HSE06 hybrid DFT predicts that a neutral Ta interstitial in La2TaNbO8 [C2] (24-atom cell, from the pure elements) has a ΔEf of 4.3 eV.
MACE-MPA-0 (machine-learned potential) predicts that Zn substituting for Co in Co2In3 [P-3m1] (1 in 12) has an energy of substitution of -0.2 eV.
vdW-DF2 predicts that Sr2IrGe [Amm2] (remark: doubtful: it includes the strain energy of another functional's geometry) has a formation energy from the elements of -0.6 eV atom⁻¹.
DFT (PBEsol) gives a (101̄1) thin film of Pd₇Ag₂ (roughly 11 Å in thickness, a {311} face of the cubic parent, outermost silver substituted with cadmium) a vacuum work function of 4.8 eV.